DFT results

| Compound | Space group | Method | net spin moment [μB per atom] |
|---|---|---|---|
| In3Pt2 | No. 164 | DFT (r2SCAN) | 0.00 |
| SbTe3 | No. 123 | r²SCAN+rVV10 | 0.00 |
| aluminum monosulfide (AlS) | No. 160 | r²SCAN+rVV10 | 0.00 |
| As2OS2 | P-1 | r²SCAN+rVV10 | 0.00 |
| Bi2CaTe4 | No. 166 | hybrid DFT (HSE06) | 0.00 |
| N5ScZr4 | No. 87 | DFT (r2SCAN) | 0.00 |
| Fe9Co2 | C2/m | DFT (r2SCAN) | 2.50 |
| Al2GdNi | No. 63 | DFT (r2SCAN) | 1.84 |